Calculated properties

Compound  Symmetry  Case  Functional  Remark  Result
CdMg4O5  I-4m2  +2.25% shear strain between [001] and [100]  PBEsol  -  energy relative to the unstrained structure 1.167 meV per atom; shear stress σ_s 1.309 GPa
YZnPO  R-3m  +4.5% shear strain between [1-100] and [11-20]  PET-MAD-S 1.6+D3(BJ) (machine-learned potential)  -  energy relative to the unstrained structure 5.897 meV per atom; shear stress σ_s 2.626 GPa
In₄N₂PSb  P3m1  -3% biaxial strain in the (0001) plane, other dimensions held  HSEsol  doubtful  energy relative to the unstrained structure 23.40 meV per atom
cubic aluminum nitride  F-43m  -3% uniaxial strain along [110]  PBEsol  -  energy relative to the unstrained structure 9.848 meV per atom; uniaxial stress σ (positive in tension) -10.18 GPa
Cu₂HgSiSTe₂Se  Cm  +2.4% shear strain between [001] and [010]  PET-OMat-S (machine-learned potential)  -  energy relative to the unstrained structure 1.033 meV per atom; shear stress σ_s 0.559 GPa
CaMg₅P₄  P-3m1  +1.6% biaxial strain in the (0001) plane  r²SCAN  -  energy relative to the unstrained structure 4.945 meV per atom; average in-plane stress (tensile positive) 2.352 GPa
Cu2GaBS4  I-4  +3% uniaxial strain along [100]  PET-OMAD-S+D3(BJ) (machine-learned potential)  -  energy relative to the unstrained structure 3.513 meV per atom; uniaxial stress σ (positive in tension) 2.513 GPa
TaPd₂Ni  P4/mmm  -2.4% biaxial strain in the (001) plane  EAM (force field)  doubtful: it relaxed to a cell whose proportions differ from the given one's by over 8%  energy relative to the unstrained structure 18.05 meV per atom; average in-plane stress (tensile positive) -8.684 GPa
K2NiF4-type Rb2MgF4  I4/mmm  +1% uniaxial strain along [100]  AM05  -  energy relative to the unstrained structure 0.215 meV per atom; uniaxial stress σ (positive in tension) 0.624 GPa
BeZnS₂  P-4m2  +3% uniaxial strain along [001]  r²SCAN  -  energy relative to the unstrained structure 4.002 meV per atom; uniaxial stress σ (positive in tension) 2.782 GPa
ordered CsLaS₀.₅Se₁.₅  P3m1  -0.75% biaxial strain in the (0001) plane  PBEsol  -  energy relative to the unstrained structure 0.836 meV per atom; average in-plane stress (tensile positive) -0.530 GPa
beta1-Cu3Al  Fm-3m  -1% uniaxial strain along [001]  PET-OMAD-S (machine-learned potential)  -  energy relative to the unstrained structure 0.040 meV per atom; uniaxial stress σ (positive in tension) -0.120 GPa
ordered In₀.₆Al₀.₄P₀.₆As₀.₄  Imm2  -1% biaxial strain in the (001) plane  PET-MAD-S 1.6 (machine-learned potential)  -  energy relative to the unstrained structure 1.480 meV per atom; average in-plane stress (tensile positive) -0.976 GPa
zinc-blende cadmium sulfide  F-43m  +4.5% shear strain between [110] and [001]  PET-OMat-S (machine-learned potential)  -  energy relative to the unstrained structure 4.351 meV per atom; shear stress σ_s 1.172 GPa
InGaBi2S2  Cm  +1.12% shear strain between [001] and [010]  BEEF-vdW  -  energy relative to the unstrained structure 0.180 meV per atom; shear stress σ_s 0.162 GPa
ordered Sn₀.₄Si₀.₄Ge₀.₂  R3m  -2.4% uniaxial strain along [0001], other dimensions held  HSE06  -  energy relative to the unstrained structure 6.924 meV per atom; uniaxial stress σ (positive in tension) -3.562 GPa